{"compound": "TaMnNi2", "space_group": "P4/mmm", "method": "PBEsol", "enthalpy of formation [eV/atom]": -0.24}
{"compound": "Sc2InSe", "space_group": "P63/mmc", "method": "PBEsol", "enthalpy of formation [eV/atom]": -1.05}